Simulation summary

Zn2GaPN4 (I-4) was studied in r2SCAN, where its volume equals 11 Å³/atom.
Within r2SCAN, BaPrAlTiO6 (P4mm) is found to have a shear modulus of 122 GPa and an elastic modulus of 303 GPa.
K2PdSe2 (Immm) was studied in r²SCAN+rVV10, where its calculated band-gap energy equals 1.0 eV.
Mn3Sb (P63/mmc) was studied in r2SCAN, where its area-weighted mean surface energy from the Wulff construction equals 0.81 J m-2, its area fraction of the dominant facet family in the Wulff shape equals 52 %, its flatness of the crystal's equilibrium form equals 1, its equilibrium crystal shape (ECS) elongation equals 1.26, its equilibrium morphology sphericity equals 0.91 and its formation energy E_f of 5 nm NPs equals 0.078 eV atom⁻¹.